{"formula": "cubic BAs", "sg": "F-43m", "case": "(110) surface, 16.9 Å film", "xc": "DFT-LDA", "CBM depth below vacuum [eV]": 5.07}
{"formula": "PdTeI2", "sg": "P2_1/m", "case": "2D slab, 1 layer", "xc": "r2SCAN+D3(BJ)", "CBM depth below vacuum [eV]": 5.43}